First-principles data

N$_{6}$Re$_{4}$V$_{3}$ (space group P$\bar{6}$m2, hexagonal) | DFT-r2SCAN | bulk modulus 382 GPa
Lu2MgHfAs4 (space group I4/mmm) | DFT-r2SCAN | bulk modulus 87 GPa
Ni$_{9}$O$_{12}$V$_{2}$ (space group C2/m, monoclinic) | r2SCAN+U | bulk modulus 191 GPa
Al$_{2}$Fe$_{4}$TiW (space group R3m, rhombohedral) | DFT-r2SCAN | bulk modulus 156 GPa